DFT results

a bilayer of H-WSeTe (Se-W-Te from the bottom) on H-WSeTe (Te-W-Se from the bottom) in AbA CbC stacking, sites lettered from the bottom, anions in capitals by rev-vdW-DF2 (remark: not checked against measurements; sensitive to the choice of valence shells) => relative energy with respect to AbA BaB stacking 14.50 meV per unit cell, interlayer spacing d (between the facing atomic planes) 3.147 Å
an antiparallel bilayer of H-WTe2 in AbA AcA stacking, sites lettered from the bottom, anions in capitals by optB86b-vdW (remark: not checked against measurements; sensitive to the choice of valence shells) => relative energy with respect to AbA BaB stacking 100.08 meV per unit cell, interlayer spacing d (between the facing atomic planes) 4.142 Å
a bilayer of H-MoSeTe (Te-Mo-Se from the bottom) on H-MoSeTe (Se-Mo-Te from the bottom) in AbA CbC stacking, sites lettered from the bottom, anions in capitals by HSE06-D3(BJ) on r²SCAN+rVV10 geometries (remark: not checked against measurements; sensitive to the layer spacing, which this method didn't relax) => relative energy with respect to AbA BaB stacking 83.47 meV per unit cell